Computed values

CsTmZnSe3 [Cmcm]
functional: GW (G0W0 from r2SCAN)
remark: 4f levels left out
computed minimum vertical gap between the valence and conduction bands: 3.90 eV
QP weight at the VBM: 0.79
CBM quasiparticle weight Z: 0.81